First-principles data

crystal & symmetry & system & method & remark & result \\
\hline
CoPdGe2Si2(11-20) surface & #160 & 7.9 Å thick & MACE-MPA-0 (machine-learned potential) & - & surface energy 1.0 J/m² \\
La2PbSnO6 & #146 & P incorporated on the O sublattice (3-fold site), 1 in every 24 substituted & vdW-DF-C09 & doubtful: it includes the strain energy of another functional's geometry & substitution energy 5.3 eV \\
In5AlAs3PSb2 & #6 & - & r2SCAN meta-GGA & - & density 5.208 g/cm³; mean distance to the nearest neighbour 2.594 Å; lattice constant a 7.550 Å; lattice constant b 4.356 Å; lattice constant c 10.67 Å; β of the conventional cell 90.02 ° \\
BaB6 & #221 & neutral missing Ba atom, 56-atom cell, Ba-rich growth conditions & DFT (PBEsol) & - & formation energy 5.9 eV \\
LaO3 & #63 & - & HISS & doubtful & calculated band gap 0.3 eV \\
CuI2Br & #11 & - & r2SCAN+D3(BJ)-ATM & - & mean electron effective mass 1.82 electron masses \\
CaAu4Al8Si & #99 & Pt incorporated on the Au sublattice (site 4 of 4), 1 in every 8 substituted & DFT (PBEsol) & - & density of states within about 0.4 eV of the Fermi level 0.297 states/eV per atom \\
Ba2Sr2S3O & #139 & - & HSE06 hybrid DFT & - & bulk modulus 51 GPa \\